Within HSE12, the (110) surface of rock-salt GaN [Fm-3m] (7.5 Å film) is found to have a calculated electronic band gap of 0.57 eV. Experimentally, bulk GaN (P63mc) has a band gap of 3.42 eV (direct). Within DFT-r2SCAN, the point defect Al_Si in Ag3SiTe4 [I-42m] (1 of 5 replaced) is found to have a lattice constant a of 6.241 Å, a cell parameter along the c axis of 12.57 Å, an average bond length at the dopant site (4 nearest neighbors) of 2.626 Å and a relative change in volume per atom of 0.230 %. B2AsP [Pmc21] was studied in RPA@r2SCAN, where its mixing enthalpy with respect to P63mc BP and P63mc BAs equals 10.99 meV/atom. Within DFT-r2SCAN, HfCu2 [P6/mmm] is found to have an electronic density of states near the Fermi level (within about 0.2 eV) of 0.446 states/eV per atom and a mean Fermi velocity ⟨v_F⟩ of 4.853 10⁵ m/s. The (001) facet of Mg-La-Ir compound Mg4LaIr2 [P42/mnm] (film 10.0 angstroms in thickness) was studied in DFT-PBEsol, where its electronic density of states near the Fermi level (within about 0.2 eV) equals 0.466 states/eV per atom. the Co-Ni compound Co3Ni8 [C2/m] was studied in PET-OMat-S (machine-learned potential), where its enthalpy of formation equals 0.00 eV per atom. The (001) facet of La-Fe-Al compound LaFeAl4 [Pmma] (film 6.9 angstroms in thickness) was studied in AM05 (remark: doubtful: it includes the strain energy of another functional's geometry), where its surface formation energy equals 1.34 J/m². Within r2SCAN+rVV10, the neutral point defect V_Ti (8-fold site) in Ti2Ni2Cu2InAl [P-4m2] (relative to the pure elements, supercell of 32 atoms) is found to have an energy of formation of 2.02 eV. The point defect Sb_Si in CsKSiH6 [F-43m] (1 of 8 replaced) was studied in DFT-HSE06 (remark: doubtful), where its M_tot per cell equals 1 μB. Within DFT-PBEsol, a (010)-oriented film of rubidium cobalt oxide (RbCo3O6) (thickness ≈ 13 Å, indices referred to the ordered cell, Ir substituted for the outermost Co) (remark: doubtful) is found to have a magnetization M of 0.20 μB per atom. the Y-Cu-Al compound Y2CuAl3 [P63/mmc] was studied in SevenNet-l3i5 (machine-learned potential), where its enthalpy of formation equals -0.49 eV per atom. Within DFT-PBEsol, a (001)-oriented film of lithium calcium arsenide (LiCaAs) (thickness of about 8 Å, with substitution of the outermost Ca by Cd) is found to have a calculated smallest direct gap of 0.839 eV. Within DFT-HSE06, the neutral point defect Vac_Ta (site 2 of 3) in tantalum niobium vanadium carbide (Ta4NbV3C8) [Pmm2] (supercell of 32 atoms) is found to have an electronic density of states near the Fermi level (within about 0.4 eV) of 0.249 states/eV per atom. The neutral point defect V_O in cadmium iron oxide (CdFe2O4) [I41/amd] (supercell of 28 atoms) was studied in AM05+U, where its calculated largest gap near E_F equals 0.678 eV and its calculated ε(lowest unoccupied) − ε(highest occupied) equals 0.678 eV. Experiment gives CdFe2O4 (Fd-3m) a band gap of 2.3 eV (n-type electrode). Within r2SCAN+SOC, the (11-20) facet of Sc-Pd-Ga compound ScPdGa [P-6m2] (film 6.5 angstroms in thickness) (remark: doubtful: it includes the strain energy of another functional's geometry) is found to have a surface formation energy of 1.67 J/m². In4Te2SeS [R3m] was studied in r2SCANh, where its calculated largest gap near E_F equals 1.024 eV and its calculated ε(lowest unoccupied) − ε(highest occupied) equals 1.024 eV. Within DFT-r2SCAN, Si substituting for P in ScAgP2O7 [C2] (1 in 6) is found to have a lattice constant a of 6.809 Å, a b-axis lattice constant of 8.554 Å, a cell parameter along the c axis of 4.658 Å, an average bond length at the dopant site (4 nearest neighbors) of 1.629 Å and a relative change in volume per atom of -0.207 %. Within DFT-r2SCAN, the (010) surface of Sr2CaGa2Ge2 [Immm] (4.6 Å film) is found to have an electronic density of states near the Fermi level (within about 0.2 eV) of 0.821 states/eV per atom. Within DFT-PBEsol, the neutral point defect V_Ag in Au-Ag-Sn compound Au9Ag2Sn [P4/mmm] (relative to the pure elements, supercell of 24 atoms) is found to have an energy of formation of 0.78 eV. TlHfSe2Cl [P21/m] was studied in PET-MAD-S 1.6 (machine-learned potential), where its volume per atom equals 29.1 Å³ per atom. Sr2AgZn [Amm2] was studied in optB88-vdW (remark: doubtful: it includes the strain energy of another functional's geometry), where its enthalpy of formation equals -0.33 eV per atom. Within DFT-PBEsol, a (010)-oriented film of Ta-W compound TaW3 (≈9-Å-thick layer, film plane {110} in the underlying cubic frame) is found to have a work function of 4.76 eV. B substituting for C (next to 6 Nb) in TiNbCAs [P-3m1] (1 in 8) was studied in OFR2 (remark: doubtful: it includes the strain energy of another functional's geometry), where its ΔE_sub equals 0.15 eV. The (001) facet of rubidium copper telluride (RbCuTe3) [C2/c] (film 15.4 angstroms in thickness) was studied in DFT-r2SCAN, where its work function equals 4.85 eV.